First-principles data

[optB88-vdW//rev-vdW-DF2] the reaction CoCp(CO)2* → Co(cyclo[CCHCHCHCH])(CO)2* + H* on Si-terminated CoSi2(111) precovered with 16.1 Si per nm², 1.49 nm² cell (remark: the same calculation in rev-vdW-DF2 missed its lab check on clean surfaces' barriers; the barrier may be too high, as the path starts above the reactants' lowest state; the barrier may be too low, as DFT didn't follow the whole path): activation energy (Ea) relative to the adsorbed reactant state = 0.90 eV, ETS relative to the gas-phase reactant = -0.07 eV
[r2SCAN meta-GGA] Ir in Fm-3m, in shear on (111) along [-1-12], other stresses relaxed (remark: past the first instability in r2SCAN): d_min(Ir–Ir) at peak stress (neighbor pairs of the unstrained lattice) = 2.57 angstrom, largest separation of initially neighboring iridium atoms at the highest stress reached = 2.92 angstrom
[DFT (PBEsol)] polar orthorhombic (Pca21) HfO2, clamped to the polar phase's (011) plane at +2% biaxial strain, in its own lowest orientation (remark: not checked against measurements): minimum pseudocubic lattice parameter = 5.023 angstrom, intermediate edge length of the pseudocubic cell = 5.060 angstrom, largest pseudocubic lattice parameter = 5.333 angstrom
[HSE06 on r²SCAN+rVV10 geometries] Al_Hf–V_O complex at the 180° (010) domain wall in orthorhombic Pca2_1 HfO₂, tetragonal mode preserved across the wall, polar layers in registry, q = +1, defect pair at (0, 0, 0) and (-0.25, -0.25, -0.25) in the nonpolar parent cell, 3-fold coordinated O site, one pair per 53 Å² of wall (remark: not checked against measurements; the defect partly reverses its neighbours; the wall slides freely from some places; uncorrected for its images' field, which can attract the wall): defect–domain-wall binding energy (positive = attractive) = 0.862 eV
[DFT-LDA] antipolar o-HfO₂ (Pbca) with 12.5% of cation sites occupied by Gd and 12.5% by Nb, fully relaxed, single Hf₂₄Gd₄Nb₄O₆₄ SQS (remark: not checked against measurements): energy relative to the polar o-phase (Pca2_1) = -13.2 meV per formula unit
[DD-PBE0 on r²SCAN geometries] Ga atom dissolved interstitially in amorphous SiO₂, charge q = +2, EF − E_VBM = Eg/2, mean of the per-cell minimum-energy sites (remark: not checked against measurements; a learned potential made the glass): insertion energy relative to an isolated Ga atom = 0.21 eV
[ωB97X-D3(BJ)] the gas-phase reaction H2O + Si(OCH3)(OSiH3)3 → Si(OH)(OSiH3)3 + CH3OH, second reactant: a molecular model of a methoxy group; surface modeled: silica: H–O interatomic distance for the bond that reacts in the first reactant = 0.96 angstrom, MBO(H–O) for the reacting bond in the first reactant = 1.00, length of the reacting C–O bond in the second reactant = 1.42 angstrom, C–O Mayer bond order in the second reactant (reacting bond) = 0.87, q_Hirshfeld(C) in reactant 2 = -0.02 e
[HSE06 (partly with r²SCAN force constants) + T-matrix and Boltzmann transport] 4H-carborundum, fluorine replacing carbon (F_{C}), 4H, hexagonal carbon site, +3 charge state, electron-phonon scattering neglected, isotropic average (remark: the same calculation in r2SCAN missed its lab check on dopants that give free carriers; the defect's scattering is probably a little low; rough, as it's largely extrapolated to long waves; rough, as a distortion around the defect is nearly unstable): phonon heat conductivity for 1 × 10²¹ defects per cubic centimeter at 300 K = 68.3 W/mK
[B2GP-PLYP-D3(BJ)//ωB97X-D3(BJ)] gaseous FeCpEt(CO), name: carbonyl(cyclopentadienyl)(ethyl)iron (remark: a ground state's spin is unsure): singlet–triplet splitting ΔEST (triplet minus singlet, no ZPE) = 0.54 eV
[optB88-vdW//rev-vdW-DF2] O* + NH* → OH* + N* on PtSi(011) (Si termination, cell axes b < a < c) (remark: not checked against measurements; the surface itself rearranges): reaction energy with each species adsorbed separately = 0.30 eV
[ωB97M-V//ωB97X-D3(BJ)] gaseous GeFBr2, name: dibromofluorogermyl radical: Br(4p) character of the hole left by vertical ionisation = 42 %, Ge(4s) character of the hole left by vertical ionisation = 24 %, Ge(4p) character of the hole left by vertical ionisation = 23 %, F(2p) character of the hole left by vertical ionisation = 7 %, RMS radius of the orbital vacated by vertical ionization = 2.0 angstrom
[LAK + Boltzmann transport with a constant mean free path] Zr₃NiO in No. 63, structure optimized with r2SCAN, axes chosen so that b > c > a (remark: not checked against measurements): three-axis-averaged transverse orbital Δρ/ρ(0) at Bℓ = 100 T nm (ℓ the mean free path) = 1.2 %, three-axis-averaged transverse orbital Δρ/ρ(0) at Bℓ = 1000 T nm (ℓ the mean free path) = 30 %, orbital contribution to the longitudinal magnetoresistance at Bλ = 100 T nm, averaged over x, y and z = 0.53 %, orbital contribution to the longitudinal magnetoresistance at Bλ = 1000 T nm, averaged over x, y and z = 7.1 %
[transition-state theory on ωB97M-V//r²SCAN+rVV10 with a CCSD(T) cluster correction] mono-F-terminated Si(100)-(2×1) (one F bonded to each dimer atom), etch step (*Si)SiF3 → *SiF + SiF2(g) (SiF2 leaving; once the site has reacted with 2 F2), 1.18 nm² supercell (remark: r2SCAN+rVV10 missed its lab check on barriers; the products lie above the transition state): log10 k for crossing the barrier at 25 °C (k in s⁻¹) = -27.8, log10 k for crossing the barrier at 250 °C (k in s⁻¹) = -10.2, log10 k for crossing the barrier at 600 °C (k in s⁻¹) = -0.9
[transition-state theory on ωB97M-V//r²SCAN+rVV10] amorphous Al2O3 with 7.2 OH per nm², reaction O-H* + MoO2Cl2 → O-MoO2Cl* + HCl at a full inhibitor layer of hexamethyldisilazane (bound by SiMe3(NHSiMe3) + H* → SiC3H9* + SiC3H11N; 2.7 per nm²), 1.11 nm² cell, gas at 10 Pa (remark: not checked against measurements; from a constrained structure, not a true saddle; one patch of a glass that a learned potential made; the products lie above the transition state; the slab has a lower form; with estimated vibrations): log10 of the net turnover frequency in s⁻¹ at 250 °C, neglecting competing reactions = -1.4, log10 of the net turnover frequency in s⁻¹ at 400 °C, neglecting competing reactions = -1.2, log10 of the net turnover frequency in s⁻¹ at 550 °C, neglecting competing reactions = -1.0
[HSE06 on r²SCAN geometries] amorphous-phase InGaZnO₄, In atom (bonded to 5 O; 3.82 Å from the defect) at an O vacancy holding one H (charge +1; as H on metal; the missing O was bonded to 1 In and 2 Zn; nearest metals Zn at 2.0 Å, In at 2.1 Å, Zn at 2.3 Å, Ga at 2.8 Å and Ga at 3.0 Å) (remark: such values missed their lab check, which had only other elements; a learned potential made the glass): QCC C_Q for In-115 = 231 MHz
[r²SCAN+rVV10//rev-vdW-DF2] dissociation of adsorbed SiF₃N(CH₃)₂ into adsorbed N(CH₃)₂ and SiF₃ on the Si-terminated NbSi₂(101̄2) surface (remark: not checked against measurements): reaction energy with each species adsorbed separately = -0.70 eV